[SevenNet-l3i5 (machine-learned potential)] LaAgF4 (space group R-3m), neutral La vacancy, 24-atom cell, from the pure elements: defect formation energy = 13.1 eV